Computed values

With r2SCAN-D4/SMD//B3LYP-D4 with no outer waters and a literature proton hydration energy, we obtain for the solution-phase equilibrium [Cu(C2H7NO)(H2O)2]⁺ ⇄ [Cu(C2H7NO)(OH)] + H⁺ + H2O (solvent: water) (ligand, in any protonation state: ethanolamine) (remark: the same calculation in ωB97M-V/SMD missed its lab check; the method's mean absolute error on like measurements is 4.0 log units) a pKa at 25 °C of 6.1.

Calculations on the formation of the [NbOF(OH)3(H2O)]⁻ anion by H⁺ release from aqueous [NbOF(OH)2(H2O)2] with ωB97M-V/SMD//B3LYP-D4 with no outer waters and a literature proton hydration energy (remark: this method missed its lab check; the method's mean absolute error on like measurements is 4.1 log units) yield a pKa at 25 °C of 4.4 and a standard Gibbs energy of reaction at 25 °C of 25.3 kJ/mol.

With PBE0-D3(BJ)/SMD//B3LYP-D4 with no outer waters and a literature proton hydration energy, we obtain for the aqueous-phase conversion of [Ru(C2H6O7P2)(H2O)4]⁺ to [Ru(C2H5O7P2)(H2O)4] with release of H⁺ (ligand, in any protonation state: 1-hydroxyethane-1,1-diphosphonate) (remark: the same calculation in ωB97M-V/SMD missed its lab check; the method's mean absolute error on like measurements is 4.1 log units) a pKa at 25 °C of 1.2.

Calculations on the loss of H⁺ from [Cd(C3H4N2)(H2O)5]²⁺ to form [Cd(C3H4N2)(OH)(H2O)4]⁺ in aqueous solution (ligand, in any protonation state: imidazole) with PBE0-D3(BJ)/SMD//B3LYP-D4 with no outer waters and a literature proton hydration energy (remark: the same calculation in ωB97M-V/SMD missed its lab check; the method's mean absolute error on like measurements is 4.1 log units) yield a pKa at 25 °C of 12.4.